DFT results

DFT-PBEsol predicts that Ta2MoCN2 in Amm2 (+1.2% shear, axes [001] and [100]) has a computed bandgap energy of 0.00 eV. DFT-PBE predicts that Zn5Se2Te3 in I-4m2 has a computed bandgap energy of 0.89 eV. HSE06@PBE predicts that HfZr2SiO8 in I-4 (at 10 GPa) has a computed bandgap energy of 6.21 eV. PW91 gives WSn2 in P6_222 a computed bandgap energy of 0.00 eV.